Computed values

NiGe2 (Cmce), dilute Ru solute by DFT (r2SCAN) (remark: it replaces Ni; with a chemical potential of -0.53 eV for the replaced atom) → solution energy relative to the elemental solute -0.87 eV
orthorhombic Ca₃Mn₂O₇ (Cmc2₁), (100) surface, terminated by O over Ca, from the bulk band edges by hybrid DFT (HSE06) → IP 5.07 eV
D024 TiPd₃, (101̄1) surface, terminated by 2 Pd over TiPd₃ by DFT (r2SCAN) → work function φ 4.64 eV
PbZrO3 (Pbam), neutral Pb vacancy, site 4g at 0.2 0.13 0, Pb-rich by DFT (r2SCAN) → ΔEf 4.38 eV
FeSbSe (P21/c), interstitial H by r²SCAN with HSE06 band edges → number of unpaired spins in charge state +1 0.00, number of unpaired spins in charge state 0 1
TlPH₂Se₂ (C2/m) by r²SCAN+rVV10 → exfoliation energy per unit area 18.2 meV/Å², exfoliation energy 71 meV/atom, rigid-layer exfoliation energy 22.6 meV/Å², depth of the monolayer valence band maximum below the vacuum level 5.59 eV
α-yttrium sulfofluoride, substitutional Cl impurity at the S site, under the most favorable growth conditions for the defect by r²SCAN with HSE06 band edges → formation energy (EF = Eg/2) -1.15 eV
KCoP₃O₉ (P6̄c2), (112̄0) surface, terminated by 2 O (out of 5 O) over half a plane of P₂O₄, O, P, 3 O (out of 5 O) and P by r²SCAN+U → E_surf 0.58 J/m^2
CdAl₄As₄S (R3m), (112̄0) surface, terminated by CdAl₄As₄S over CdAl₄As₄S, from the bulk band edges by hybrid DFT (HSE06) → IP 5.77 eV
quadruple perovskite SrCu₃Fe₄O₁₂ (Im3̄) by DFT (r2SCAN) → magnetization 0.79 T, spin polarization P at the Fermi energy 77 %
LaFeN₂ (P3₁21), (101̄0) surface, terminated by N over La, from the bulk band edges by hybrid DFT (HSE06) → IP 4.13 eV
Al₄SiO₈ (C2/m), Al and Si on each other's sites, charge: 0 by DFT (r2SCAN) → ΔE for site exchange of a nearby atom pair -0.18 eV
Ga7BN8 (Cm), B on N's site, site 4b at 0.08 0.28 0.53, in the growth that favours it most by r²SCAN with HSE06 band edges (remark: further charges may be stable) → E_form at the VBM (q = +2) 1.06 eV, E_form at the VBM (q = +1) 3.00 eV, E_form at the VBM (q = 0) 4.59 eV, E_form at the VBM (q = -1) 6.29 eV, E_form at the VBM (q = -2) 9.14 eV
alpha-La₂W₂O₉ by DFT (r2SCAN) → spin-orbit-corrected cohesive energy E_coh 6.75 eV/atom
ZnBe₂Se₃ (Cc), (010) surface, terminated by ZnBeSe over Se, from the bulk band edges by DFT (r2SCAN) → electron affinity χ 2.90 eV
Y3CoO6 (Cmc21), (100) surface, ending in half a plane of O over Y, half a plane of O and YCoO2 by r²SCAN+U → on-site magnetic moment μ of the outermost Co atoms 2.84 μB